First-principles data

PBEsol predicts that the Hf$_{\mathrm{Y}}$ defect (6-fold site) in Y$_{5}$In$_{3}$ in C2/c (1 in 20) (remark: doubtful: the average over energy may be far from the value at the Fermi level itself, and can even change the other way) has a DOS within ~0.4 eV of E$_{F}$ of 0.983 states/eV per atom.

PBEsol gives the Hf$_{\mathrm{Al}}^{×}$ defect in HfFePtAl in F-43m (32-atom cell) a DOS within ~0.4 eV of E$_{F}$ of 0.494 states/eV per atom, a spin polarization near E$_{F}$ of 36.35 %, a total magnetic moment per cell of 8.921 μ_B and a largest single-site spin moment (m$_{max}$) of 1.235 μ_B.